Simulation summary

vacancy-compensated Co-doped ZrO2 (monoclinic, P21/c) with 9.38% Co on cation sites and 4.69% vacancies on O sites, relaxed lattice parameters and positions (zero stress), one Zr29Co3O61 SQS, no configurational averaging by PBEsol (remark: not checked against measurements) → shortest edge of the pseudocubic cell 5.133 Å, middle edge of the pseudocubic cell 5.152 Å, longest edge of the pseudocubic cell 5.296 Å
an isolated pair of neutral He and Y atoms, lowest electronic state found, relative to the separate atoms by scalar-relativistic ωB97M-V (remark: not checked against measurements) → interaction energy (0.07 Å apart) 9328.1 eV, interaction energy (0.1 Å apart) 5462.6 eV, interaction energy (0.125 Å apart) 3793.3 eV, interaction energy (0.15 Å apart) 2751.4 eV, interaction energy (0.2 Å apart) 1591.9 eV, interaction energy (0.25 Å apart) 1020.7 eV
c-Si, Ga–Zn defect pair (Ga_Si–Zn_Si), charge 0, spin 1/2, about Cs symmetry, nucleus: Si with 4 Si at 2.35 to 2.36 Å, 2.35 Å from the atom with the most spin, mean of 2 alike by DD-PBE0 on HSE06 geometries (remark: probably depends on the cell's size; the isotropic part lacks core polarization) → isotropic ²⁹Si hyperfine coupling a -1.07 MHz, axial ²⁹Si hyperfine coupling b (A∥ = a + 2b) -3.66 MHz
zincblende Si0.5Ge0.5, Ge interstitial, ordered alloy, total magnetic moment 0 μB for q = +2 and 1 μB for q = +1 by HSE06 (remark: one charge is never the lowest (negative U); such values missed their lab check) → relaxation energy (charge +2, from the geometry of charge +1) 0.10 eV, Huang Rhys factor (charge +2, from the geometry of charge +1) 6.0, effective phonon energy (charge +2, along the +2/+1 configuration coordinate) 16 meV, relaxation energy (charge +1, from the geometry of charge +2) 0.08 eV, Huang Rhys factor (charge +1, from the geometry of charge +2) 5.0, effective phonon energy (charge +1, along the +2/+1 configuration coordinate) 15 meV
reaction Cu(dmap)2* + H* → Cu(dmap)* + Hdmap* on Al-terminated θ-CuAl2(001), Hdmap: 1-dimethylamino-2-propanol, dmap: 1-dimethylamino-2-propoxide by RPBE//rev-vdW-DF2 (remark: this method puts whole depositions too far uphill) → reaction energy (each species adsorbed separately) 0.04 eV
rhombohedral aluminum oxide Al2O3 [R-3c], mode I cleavage on (11-20), corundum prototype, both fracture faces ending in O planes originally 0.54 Å apart by r2SCAN (remark: on a k-mesh that may miss the band edges) → computed band gap (at a rigid opening of 0.15 Å) 6.78 eV, computed band gap (at a rigid opening of 0.3 Å) 6.21 eV, computed band gap (at a rigid opening of 0.45 Å) 5.64 eV, computed band gap (at a rigid opening of 0.6 Å) 5.08 eV, computed band gap (at a rigid opening of 0.8 Å) 4.42 eV, computed band gap (at a rigid opening of 1.05 Å) 3.76 eV
wurtzite AlN, Ta-on-Al substitution by HSE06 → zero phonon line (hole capture at charge +1) 3.34 eV, relaxation energy (hole capture at charge +1) 0.81 eV, mean phonon energy (hole capture at charge +1) 86 meV, lower bound on the Huang Rhys factor (hole capture at charge +1) 9.5, classical barrier to nonradiative capture (hole capture at charge +1) 1.96 eV, emission peak if radiative (hole capture at charge +1) 2.52 eV
Ir on Ru's site in amorphous Ru70Ta30, mean over sites by RPBE on r2SCAN geometries (remark: the same calculation in r2SCAN missed its lab check; a learned potential made the glass; sites were chosen for an easy hop of the host's atom) → activation energy of the vacancy hop relative to Ru's own (barrier difference less binding) 0.00 eV
low quartz (SiO2), B–Mg defect pair (B_Si–Mg_Si), charge 0, spin 1/2, about C1 symmetry, nucleus: Si with 4 O at 1.60 to 1.61 Å, 3.59 Å from the atom with the most spin by r2SCAN on HSE06 geometries (remark: the isotropic part lacks core polarization) → isotropic ²⁹Si hyperfine coupling a 0.46 MHz, axial ²⁹Si hyperfine coupling b (A∥ = a + 2b) -0.29 MHz
gaseous Ru(PMe3), name: (trimethylphosphine)ruthenium by ωB97M-V//ωB97X-D3(BJ) (remark: spin-contaminated) → change in the anion's energy on relaxing from the neutral's geometry -0.06 eV
β-Si3N4(0001) with 6.0 NH2 and 6.0 NH per nm², surface N atom (bonded to 2 H and Si, and to Al of the adsorbate; donating an H bond to N; level with the adsorbate-free surface's top heavy atom) beside intact adsorbed AlHMe2, coverage 0.67 per nm² by r2SCAN on r2SCAN+rVV10 geometries → Bader charge of N (ground state) -1.73 e, Bader charge of N (with the core hole, counting its charge) -1.52 e
C on O's site in a stack of amorphous HfO2 and amorphous SiO2 between TiN(001) electrodes with 1.7 more O per nm², 2.1 Å from the electrode's outer plane at interface 1 (with the amorphous HfO2), at a site bonded to 2 Hf + 1 Ti, 8.6×10¹³ per cm² by LAK (remark: one site in one model; includes a wider rearrangement of the stack; not checked against measurements) → formation energy at the electrode's Fermi level (against graphite and O2 molecules) 7.11 eV
amorphous WO3 with 4.1 OH per nm² (a model of tungsten's native oxide), reaction O-H* + Ru(tmm)(CO)3 → O-Ru(CO)3(tmm·H)* (Ru(tmm)(CO)3 = tricarbonyl(trimethylenemethane)ruthenium), 1.46 nm² cell by r2SCAN+rVV10 (remark: this method missed its lab check on barriers; one patch of a glass that a learned potential made) → activation barrier (from the adsorbed state) 0.94 eV, transition-state energy (relative to the separated reactants) 0.22 eV
a-InGaZnO (In:Ga:Zn = 2:1:1), O vacancy (charge +1; the missing O was bonded to 1 In, 1 Ga and 1 Zn; nearest metals Ga at 1.6 Å, In at 2.3 Å, Zn at 2.6 Å, Ga at 3.4 Å and Zn at 3.5 Å) by LAK on r2SCAN geometries (remark: not checked against measurements; a learned potential made the glass; this form is never the stable one in HSE06) → standard deviation of the whole ESR pattern from In, Ga and H hyperfine splittings 78.9 mT, standard deviation of the whole ESR pattern from In, Ga and H hyperfine splittings (without the nucleus that adds most) 18.4 mT, participation ratio of the spin (as a share of a cell of about 170 atoms) 0.037
CH2NH2(a) → CHNH2(a) + H(a) on the Mo(110) facet by harmonic transition-state theory on r2SCAN+rVV10//rev-vdW-DF2 (remark: the same calculation in rev-vdW-DF2 missed its lab check on barriers) → log10 of the forward rate constant in s⁻¹ (200 °C) 8.1, log10 of the forward rate constant in s⁻¹ (300 °C) 8.9, log10 of the forward rate constant in s⁻¹ (400 °C) 9.5, log10 of the backward rate constant in s⁻¹ (300 °C, per site at unit coverages) 4.6
a single Ru adatom on W(110) with Pd in a quarter of its top layer by transition-state theory on RPBE with r2SCAN+rVV10's prefactor (remark: not checked against measurements; the added element's arrangement is assumed; the prefactor is assumed, and may be tenfold off) → rate per path of exchange with a surface atom (25 °C) 2e-10 s⁻¹, rate per path of exchange with a surface atom (100 °C) 5.5e-06 s⁻¹, rate per path of exchange with a surface atom (250 °C) 0.61 s⁻¹, rate per path of exchange with a surface atom (400 °C) 390 s⁻¹
cubic Laves phase Al2La [Fd-3m], J ∥ [10-1] on (111), single crystal, Fuchs-Sondheimer-type diffuse surfaces with p = 0 by r2SCAN + a Boltzmann size-effect model (remark: not checked against measurements; its bulk resistivity comes from a calculation that missed its lab check) → thin-film resistivity at 295 K (5 nm thick) 67.5 μΩ cm, thin-film resistivity at 295 K (10 nm thick) 59.1 μΩ cm, thin-film resistivity at 295 K (20 nm thick) 55.1 μΩ cm
O adatom on free-standing monolayer SnO by rev-vdW-DF2 (remark: such values missed their lab check) → transition level above valence band (+2/0) 0.02 eV, transition level below conduction band (+2/0) 3.03 eV, transition level relative to the vacuum level (+2/0) -5.57 eV, transition level above valence band (0/-2) 2.07 eV, transition level below conduction band (0/-2) 0.98 eV, transition level relative to the vacuum level (0/-2) -3.51 eV
bilayer of WSSe (Se-W-S from the bottom) on MoSe2 midway between AbA BaB and AbA CbC stacking, registry given bottom first, anions in caps, strained to a shared lattice constant a by HSE06-D3(BJ) on r2SCAN+rVV10 geometries (remark: not checked against measurements; sensitive to the layer spacing, which this method didn't relax) → energy relative to AbA BaB stacking 40.85 meV per unit cell
amorphous InZnO_x (In/Zn = 1/1), O atom (neighbours Zn at 1.93 Å (which has 4 O), In at 2.08 Å (5 O), Zn at 2.12 Å (4 O), In at 2.24 Å (6 O); 2.93 Å from the defect) at an O vacancy (charge +2; the missing O was bonded to 1 In and 3 Zn; nearest metals Zn at 2.3 Å, Zn at 2.3 Å, Zn at 2.5 Å, In at 2.5 Å and Zn at 3.0 Å), spectral broadening 1 eV, measured ZnO peak used as the energy calibration standard by r2SCAN with half a core hole (remark: such values missed their lab check; a learned potential made the glass) → onset of the O K-edge absorption (where the cross-section reaches 0.25 Mb) 531.23 eV, centroid of the O K-edge absorption (over 528 to 548 eV) 538.69 eV, peak energy of the O K-edge absorption (1st of 3 peaks) 534.2 eV, peak energy of the O K-edge absorption (2nd of 3 peaks) 537.3 eV, peak energy of the O K-edge absorption (3rd of 3 peaks) 540.9 eV
amorphous HfAl2O5, reaction Al-O + H2O → Al-OH + H-O of one molecule with one Al-O bond, at one 1.77 Å bond picked as typical, with the attacked Al bonded to 4 O, and the leaving O to 2 Al and 1 Hf at angles of 113° and 142° to the bond by r2SCAN on r2SCAN+rVV10 geometries (remark: not checked against measurements; a learned potential made the glass; other bonds change too; the search is unsure in glasses with a metal) → energy of the molecule beside the bond before it reacts (relative to the free gas and the empty glass) 0.61 eV
fivefold site of ScF3(100), ligand transfer F* + AlCl(CH3)2 → CH3* + AlFCl(CH3), which hands CH3 to a top Sc atom (originally bonded to 5 F), lateral cell area of 1.62 nm² by r2SCAN+rVV10 → C-Sc distance at the transition state (a bond that the reaction forms) 2.24 Å, Al-F distance at the transition state (a bond that the reaction forms) 1.82 Å, Al-C distance at the transition state (a bond that the reaction breaks) 2.71 Å, F-Sc distance at the transition state (a bond that the reaction breaks) 2.11 Å, lower bound on the transition state's imaginary frequency 158 cm-1
model Ru native oxide: disordered RuO2 overlayer on Ru(0001), 3.8 OH per nm², reaction HfCl4 → HfCl3* + Cl*, cell footprint 1.57 nm², gas pressure set to 10 Pa by transition-state theory on r2SCAN+rVV10 (remark: this method missed its lab check on sticking probabilities; a structure isn't fully relaxed; from a constrained structure, not a true saddle; one patch of a glass that a learned potential made; with estimated vibrations) → log10 of the reverse rate constant in s⁻¹ (250 °C) 7.1
gaseous GeCl2(NMe2)2, name: dichlorobis(dimethylamino)germane by binary-encounter-Bethe (BEB) theory on Hartree-Fock orbitals with an ωB97M-V threshold (remark: not checked against measurements) → peak total electron-impact ionization cross section 23.7 Å², electron energy at the peak of the ionization cross section 75 eV
reaction of [Ca(H2O)9]²⁺ with HO2⁻ in water to give [Ca(HO2)(H2O)6]⁺ and 3 H2O, ligand, in any protonation state: peroxide by ωB97M-V/SMD//B3LYP-D4 with no outer waters (remark: this method missed its lab check; the method's mean absolute error on like measurements is 8.1 log units) → log10 of the binding constant at 25 °C 10.5, standard Gibbs energy of reaction at 25 °C -59.9 kJ/mol
amorphous InGaZnO4 (cooled at 3 K/ps), O atom (bonded to 2 In, 1 Ga and 1 Zn; 3.28 Å from the defect) at an O vacancy (charge +2; the missing O was bonded to 2 In, 1 Ga and 1 Zn; nearest metals In at 2.4 Å, In at 2.5 Å, Zn at 2.5 Å, Ga at 2.9 Å and Ga at 3.4 Å) by r2SCAN (remark: not checked against measurements; a learned potential made the glass; without the cell's charged background, about 0.2 eV higher per unit of positive charge; with the core hole its sign may differ) → initial-state O 1s binding-energy shift (relative to its element's mean in the defect-free film) 0.17 eV, initial-state O 1s binding-energy shift (relative to the same atom without the defect) 0.25 eV
amorphous Al2O3 layer between (001)-oriented TaN electrodes with an additional 4.8 oxygen atoms per square nanometre, Al atom (bonded to 6 O at 1.88 to 2.05 Å; 3.9 Å into the amorphous Al2O3 from the electrode's outer plane) in a stack by LAK ΔSCF on r2SCAN geometries (remark: atoms' shifts narrowly missed their lab check; one small model of the interface; the stack has a lower, rebuilt form; the oxide's binding energies are probably too high) → core-level Al 2p binding energy (from the Fermi level, calibrated to one measured line) 75.75 eV
gas-phase reaction MoOCl4 + Si(OH)(OSiH3)3 → Mo(OSi(OSiH3)3)(OH)Cl4, second reactant: a molecular model of a lone silanol; surface modeled: silica by PBE0-D3(BJ)//ωB97X-D3(BJ) (ωB97X-V for some structures) (remark: not checked against measurements) → activation enthalpy at 298 K (from separated reactants, singlet path) 78.0 kJ/mol
Al substituting for Ni at the Σ9 (221)[1-10] symmetric tilt grain boundary in CsCl-type NiAl, 4.06 solute atoms per nm² by r2SCAN + Landauer transport (remark: this method missed its lab check on pure metals' clean boundaries; a lower structure may exist; may not be converged) → specific resistance added to the clean boundary's -0.060 fΩ m², specific resistance 1.06 fΩ m², mean electron reflection probability 52.8 %, Landauer conductance per area 0.4999 ×10¹⁵ S/m²
a single Si adatom on Co(0001) by transition-state theory on RPBE (remark: the same calculation in r2SCAN+rVV10 missed its lab check on barriers; only a scale, as the barrier is under 3 kT) → rate per path of hopping in the easiest direction (25 °C) 2.5e+11 s⁻¹, rate per path of hopping in the easiest direction (100 °C) 4.1e+11 s⁻¹, rate per path of hopping in the easiest direction (250 °C) 7.3e+11 s⁻¹, rate per path of hopping in the easiest direction (400 °C) 1e+12 s⁻¹
AuCu3-type YSn3, no grain boundaries, completely diffuse surface scattering, orientation average by r2SCAN + a Boltzmann size-effect model (remark: not checked against measurements; its bulk resistivity comes from a calculation that missed its lab check; the phonons aren't converged) → square-wire resistivity at 295 K (5 nm wide) 45.4 μΩ cm, square-wire resistivity at 295 K (10 nm wide) 36.3 μΩ cm, square-wire resistivity at 295 K (20 nm wide) 32.0 μΩ cm, square-wire resistivity at 295 K (50 nm wide) 29.6 μΩ cm
3C-SiC [F-43m], Cd-on-Si substitution, charge state -2 by r2SCAN → distance from Cd to C (the 4 nearest C) 2.16 Å, stretching force constant between Cd and C (the 4 nearest C) 8.7 eV/Å²